According to r2SCAN, an O atom (bonded to 2 In, 1 Ga and 1 Zn; 3.29 Å from the defect) at an O vacancy with one H 2.3 Å away (charge -1; as H on metal; the missing O was bonded to 2 In and 2 Zn; the metals nearest to the vacant site are Zn at 1.6 Å, In at 1.8 Å, Zn at 1.9 Å, In at 2.3 Å and Ga at 3.4 Å) in InGaZnO4 (amorphous, quench rate = 270 K/ps) (remark: not checked against measurements; a learned potential made the glass; it may ionize in a larger cell; metals trap two of the electrons, and in HSE06 such forms are almost never as stable as charge +1; without the cell's charged background, about 0.2 eV higher per unit of positive charge; with the core hole its sign may differ) has an initial-state O 1s binding-energy shift (relative to its element's mean in the defect-free film) of -0.14 eV and an initial-state O 1s binding-energy shift (relative to the same atom without the defect) of -0.03 eV.
According to r2SCAN, an O atom (bonded to 2 In and 2 Zn; 3.52 Å from the defect) at an O vacancy holding one H (charge -1; as H on metal; the missing O was bonded to 2 In and 1 Zn; nearest metals In at 1.4 Å, In at 2.0 Å, Zn at 3.1 Å, Zn at 3.2 Å and In at 3.7 Å) in amorphous indium zinc oxide with an atomic In:Zn ratio of 2:1 (remark: not checked against measurements; a learned potential made the glass; metals trap two of the electrons, and in HSE06 such forms are almost never as stable as charge +1; includes a lasting rearrangement of the glass; without the cell's charged background, about 0.2 eV higher per unit of positive charge; with the core hole its sign may differ) has an initial-state O 1s binding-energy shift (relative to its element's mean in the defect-free film) of 0.04 eV and an initial-state O 1s binding-energy shift (relative to the same atom without the defect) of 0.10 eV.
At the r2SCAN level, an O atom (bonded to 3 Ga; 2.47 Å from the defect) at an O vacancy with one H 2.0 Å away (charge -1; as H on metal; the missing O was bonded to 2 Ga and 2 Zn; the metals nearest to the vacant site are Ga at 1.5 Å, Zn at 1.6 Å, Ga at 2.0 Å, Zn at 2.7 Å and Zn at 2.8 Å) in amorphous gallium zinc oxide with an atomic Ga:Zn ratio of 2:1 (remark: not checked against measurements; a learned potential made the glass; metals trap two of the electrons; without the cell's charged background, about 0.2 eV higher per unit of positive charge; with the core hole its sign may differ) shows an initial-state O 1s binding-energy shift (relative to its element's mean in the defect-free film) of 0.30 eV and an initial-state O 1s binding-energy shift (relative to the same atom without the defect) of -0.23 eV.
According to r2SCAN, an O atom (bonded to 1 In and 2 Ga; 2.64 Å from the defect) at an O vacancy with one H 3.2 Å away (charge -1; as H on metal; the missing O was bonded to 3 Ga; the metals nearest to the vacant site are Ga at 1.6 Å, In at 1.8 Å, Ga at 2.1 Å, Ga at 3.1 Å and Ga at 3.4 Å) in amorphous indium gallium oxide with an atomic In:Ga ratio of 1:5 (remark: not checked against measurements; a learned potential made the glass; metals trap two of the electrons, and in HSE06 such forms are almost never as stable as charge +1; without the cell's charged background, about 0.2 eV higher per unit of positive charge; with the core hole its sign may differ) has an initial-state O 1s binding-energy shift (relative to its element's mean in the defect-free film) of -0.41 eV and an initial-state O 1s binding-energy shift (relative to the same atom without the defect) of 0.17 eV.
According to r2SCAN, an O atom (bonded to 1 Ga and 3 Zn; 2.56 Å from the defect) at an O vacancy holding two H (charge +2; as one H on metal and a hydroxyl; the missing O was bonded to 1 Ga and 3 Zn; nearest metals Ga at 1.7 Å, Zn at 2.1 Å, Zn at 2.1 Å, Zn at 2.3 Å and Zn at 3.4 Å) in amorphous gallium zinc oxide with an atomic Ga:Zn ratio of 1:5 (remark: not checked against measurements; a learned potential made the glass; without the cell's charged background, about 0.2 eV higher per unit of positive charge; with the core hole its sign may differ) has an initial-state O 1s binding-energy shift (relative to its element's mean in the defect-free film) of 0.04 eV and an initial-state O 1s binding-energy shift (relative to the same atom without the defect) of 0.21 eV.
According to r2SCAN, an O atom (bonded to 3 In and 1 Ga; 3.51 Å from the defect) at an O vacancy with one H 3.3 Å away (charge -1; as H on metal; the missing O was bonded to 2 In and 2 Zn; the metals nearest to the vacant site are In at 1.6 Å, Zn at 1.8 Å, Zn at 2.0 Å, Zn at 2.3 Å and Zn at 3.6 Å) in amorphous InGaZnO_x (In/Ga/Zn molar ratio 5/1/6) (remark: not checked against measurements; a learned potential made the glass; it may ionize in a larger cell; metals trap two of the electrons, and in HSE06 such forms are almost never as stable as charge +1; without the cell's charged background, about 0.2 eV higher per unit of positive charge; with the core hole its sign may differ) has an initial-state O 1s binding-energy shift (relative to its element's mean in the defect-free film) of 0.29 eV and an initial-state O 1s binding-energy shift (relative to the same atom without the defect) of -0.23 eV.
At the r2SCAN level, an O atom (bonded to 1 In and 2 Ga; 3.92 Å from the defect) at interstitial H (charge +1; as a hydroxyl; nearest metals Ga at 2.4 Å, Ga at 2.5 Å, In at 2.6 Å, Ga at 2.7 Å and In at 3.0 Å) in amorphous InGaZnO_x (In/Ga/Zn molar ratio 1/2/1) (remark: not checked against measurements; a learned potential made the glass; without the cell's charged background, about 0.2 eV higher per unit of positive charge; with the core hole its sign may differ) shows an initial-state O 1s binding-energy shift (relative to its element's mean in the defect-free film) of 0.04 eV and an initial-state O 1s binding-energy shift (relative to the same atom without the defect) of 0.12 eV.
According to r2SCAN, an O atom (bonded to 4 Zn; 3.62 Å from the defect) at an O vacancy (charge 0; the missing O was bonded to 1 In, 1 Ga and 2 Zn; nearest metals Ga at 1.6 Å, In at 1.6 Å, Zn at 2.7 Å, Zn at 2.9 Å and Ga at 3.1 Å) in amorphous InGaZnO_x (In/Ga/Zn molar ratio 1/1/2) (remark: not checked against measurements; a learned potential made the glass; with the core hole its sign may differ) has an initial-state O 1s binding-energy shift (relative to its element's mean in the defect-free film) of 0.31 eV and an initial-state O 1s binding-energy shift (relative to the same atom without the defect) of 0.02 eV.